reaction H2* + Cl* → HCl* + H* on Si-terminated MnP-type RhSi(011) (axes b < a < c) precovered with 8.8 Cl per nm², 1.58 nm² cell by rev-vdW-DF2 (remark: this method missed its lab check on clean surfaces' barriers) => activation energy relative to the separately adsorbed reactants 0.69 eV, reverse E_a relative to isolated adsorbed products 0.65 eV